DFT results

At the ωB97X-D3(BJ) level, the reactant complex of the gas-phase oxidative addition Ru(PhEt) + PH3 → RuH(PhEt)(PH2) (triplet; PhEt: ethylbenzene) shows a Σq_Hirshfeld (atoms of reactant 1) of -0.03 e and an α minus β electron population on the first reactant's atoms of 1.82.
At the ωB97X-D3(BJ) level, the post-reaction complex of the ligand exchange RuHCl₃ + SiH₄ → RuH₂Cl₂ + SiH₃Cl in the gas phase (singlet state) shows a Σq_Hirshfeld (atoms of reactant 1) of -0.28 e.